Computed values

Calculations on the SiBr$_2$* → SiBr* + Br* elementary reaction on Si-terminated ZrSi$_2$ ((021) facet, axes c < a < b) with rev-vdW-DF2 yield a length of the breaking Si-Br bond in the transition state of 2.55 Å, a ν$_{imag}$ of the transition state (magnitude, slab frozen) of 16 cm⁻¹, a net atomic Bader charges summed over the adsorbate in the transition state of -0.48 e and a ZPE(TS) − ZPE(reactant state) of -0.01 eV.
With DD-RSH-CAM, we obtain for a gadolinium-on-beryllium substitution (Gd$_{\mathrm{Be}}$) in wurtzite BeO (P6$_3$mc) (remark: the host's gap may be too wide; the carriers may be the host's own; this method missed its lab check; 4f levels left out) a (+/0) charge transition level above the VBM of 9.05 eV and a (+/0) charge transition level below the CBM of 2.62 eV.
With r2SCAN on HSE06 geometries, we obtain for Y on Sn's site in rutile SnO2 (P42/mnm) (charge 0, spin 1/2, about Cs symmetry, nucleus: Sn with 6 O at 1.99 to 2.15 Å, 2.15 Å from the atom with the most spin) a Voronoi atomic spin population ρ of -0.007 electrons.
With LAK on r2SCAN geometries, we obtain for GaN:Zr (P63mc, [Zr] = 2.7×10²¹ cm⁻³, 6.25% of Ga sites) (periodic array of neutral dopants, at the undoped r2SCAN lattice, no spin-orbit coupling) (remark: the same calculation in HSE06 missed its lab check; dopant states pin the Fermi level, so the carrier count is an estimate) a calculated doped-minus-undoped band gap difference using the host-like band edges of 0.105 eV.
Calculations on the reaction Si$_2$H$_6$* → 2 SiH$_3$* on Si-terminated CoSi$_2$(111) precovered with 9.9 Cl per nm² (1.12 nm² cell) with r2SCAN+rVV10//rev-vdW-DF2 (remark: the same calculation in rev-vdW-DF2 missed its lab check on clean surfaces' barriers; the surface itself rearranges; the layer has a lower arrangement that the search missed; the layer rearranges into a higher form than its reference, and a lower one may exist; may include a further rebuilding of the surface; no saddle, and the path may rise further) yield a proposed-path barrier height above the adsorbed initial state of 4.45 eV.
With DD-PBE0 on HSE06 geometries, we obtain for a complex of an indium-on-hafnium substitution and a hydrogen interstitial defect (In$_{\mathrm{Hf}}$–H$_{\mathrm{i}}$) in monoclinic HfO$_2$ (charge +1, spin 1/2, about C1 symmetry, nucleus: O with 3 Hf at 2.09 to 2.14 Å and 1 O at 2.32 Å, 2.32 Å from the atom with the most spin) a ¹⁷O isotropic hyperfine coupling constant of -44.9 MHz, an A$_{dip}$(¹⁷O) (A∥ = A$_{iso}$ + 2A_dip) of -51.0 MHz, a ¹⁷O quadrupolar coupling constant C$_Q$ of -4.80 MHz and a Voronoi atomic spin population ρ of 0.312 electrons.
Calculations on an In atom (bonded to 6 O; 3.05 Å from the defect) at interstitial H (charge +1; as a hydroxyl; nearest metals In at 2.5 Å, In at 2.7 Å, In at 2.9 Å, In at 3.0 Å and In at 3.1 Å) in amorphous In-Ga oxide (In:Ga = 3:1) with LAK on r2SCAN geometries (remark: such values missed their lab check, which had only other elements; a learned potential made the glass; the sign means little, as η is near 1) yield a ¹¹⁵In C_Q of -184 MHz.
With HSE06 on r2SCAN geometries, we obtain for an O atom (bonded to 2 In and 1 Ga at 1.85 to 2.17 Å) in amorphous In-Ga-Zn-O (In:Ga:Zn = 5:1:6) (defect-free, quenched sample 6) (remark: such values missed their lab check; a learned potential made the glass) a ¹⁷O quadrupolar coupling constant C_Q of 3.56 MHz.
With r2SCAN, we obtain for an O atom (bonded to 1 In and 2 Ga; to 2 In and 2 Ga without the defect; 3.74 Å from the defect) at an O vacancy (charge 0; the missing O was bonded to 2 In and 1 Ga; nearest metals In at 1.8 Å, Ga at 1.8 Å, In at 2.5 Å, Ga at 3.6 Å and Ga at 3.6 Å) in amorphous In-Ga oxide (In:Ga = 1:2) (remark: not checked against measurements; a learned potential made the glass; with the core hole its sign may differ) an O 1s binding energy shift without final-state effects, relative to the O average in the defect-free film of -0.70 eV and an initial-state O 1s core-level binding energy shift relative to the same atom in the defect-free structure of -0.28 eV.
With DD-r2SCAN, we obtain for a selenium-on-oxygen substitution (Se$_{\mathrm{O}}$) in monoclinic ZrO$_2$ (on the O site with 4 Zr neighbours at a mean 2.21 Å, net spin 1 μB at charge +5 and 0 μB at charge +4) (remark: it has rearranged away from the named sites; one charge is never the lowest (negative U); an unsure charge correction; the host also self-traps holes; such values missed their lab check) an optical ionization energy (vertical) for hole detrapping from charge +5 of 1.54 eV.
With LDA, we obtain for monolayer SnTe (SnS type) (at +1% biaxial strain, in a form that is relaxed from a start with the two planes slid opposite ways, and the metals close together between the chalcogens, on the polar form's lattice) (remark: not checked against measurements; the gap closes, so it's sensitive to the k-mesh) an E − E$_{polar}$ of 265.29 meV per 4-atom cell.
With LAK on r2SCAN geometries, we obtain for GaSb (F-43m) with Ca on 3.12% of the Ga sites (5.5×10²⁰ cm⁻³) (periodic array of neutral dopants, at the undoped r2SCAN+rVV10 lattice, site symmetry 3m, no spin-orbit coupling) (remark: the same calculation in HSE06 missed its lab check; another form is close in energy, and other methods may prefer it) a shift of the absorption edge to higher energy of 0.378 eV, a hole optical effective mass of 0.361 mₑ and an unscreened Drude plasma energy of 1.45 eV.
Calculations on C on Si's site with added H near the interface of nitrided SiO2 on 4H-SiC(11-20) (2.3 Å into the 4H-SiC from interface 1) with r2SCAN (remark: one site in one model; the passivant doesn't stay bonded at the defect; this method missed its lab check) yield a N-H bond distance, charge state +1 of 1.013 Å, a harmonic N–H stretching wavenumber in charge state +1 of 3539 cm⁻¹, a N-H stretch wavenumber with anharmonic correction, charge +1 of 3394 cm⁻¹, a harmonic ω(N-D) at charge state +1 of 2586 cm⁻¹ and an anharmonic N-D LVM wavenumber, q = +1 of 2508 cm⁻¹.
With r2SCAN+rVV10, we obtain for a gain peak (mostly the Ge-H stretch of GeH bonded to Si) in the infrared difference spectrum (after less before, reacting groups only, field normal to the surface, 20 cm-1 line width) of the step GeH3* → GeH* + H2(g) (at two bonded surface atoms (Si-GeH3 and Si-H)) on otherwise H-covered Si(110) (1.3 nm² cell) (remark: not checked against measurements; the product may have lower forms) a gain in integrated IR intensity per cell, taken as that of one line of matching height of 3.4 km/mol.
With HSE06 ΔSCF on r2SCAN+rVV10 geometries, we obtain for an O atom (bonded to Ru, and to 2 In of the surface) of intact adsorbed RuO4 on bare In$_{0.5}$Ga$_{0.5}$As(110) surface (coverage 0.69 per nm²) (remark: not checked against measurements; the alloy is an ordered stand-in; a bond of the surface opens; less sure, as electrons probably drifted into a level that the hole pulls down) an O 1s BE shift (reference: O attached to Ru in RuO$_4$ vapor) of -4.66 eV.
With r2SCAN+rVV10, we obtain for polar orthorhombic (Pca21) Hf0.5Zr0.5O2 with Al on 6.25% of the cation sites, Ti on 3.12% of the cation sites and compensating vacancies on 1.56% of the O sites (stress-free, one quasi-random Zr15Hf14Al2TiO63 cell) a volume per cation of 33.14 Å3 and a mean polar shift of the anions from ideal fluorite positions of 0.228 Å.